Simulation summary

According to rev-vdW-DF2, the reaction Ru(CH2CHCH2)* + O* → Ru* + CH2CHCH2O* on Ru(0001) (remark: the saddle is only one stage's, and another may be higher; DFT didn't follow the whole path) has a transition-state Ru–C bond length for the bond being broken of 3.04 angstrom, a C–O distance in the transition state, forming bond of 1.45 angstrom, a TS imaginary mode frequency with a frozen slab (absolute value) of 61 1/cm, a q_Bader(ads) at the TS of -0.54 e and a ZPE correction to the forward barrier of 0.03 eV. According to rev-vdW-DF2, Ru(C₂H₅)Cl₃* dissociation to RuCl₃* + C₂H₅* on RuAl(100)-Al has a transition-state Ru–C bond length for the bond being broken of 3.51 angstrom, a TS imaginary mode frequency with a frozen slab (absolute value) of 29 1/cm, a q_Bader(ads) at the TS of -3.53 e and a ZPE correction to the forward barrier of -0.06 eV.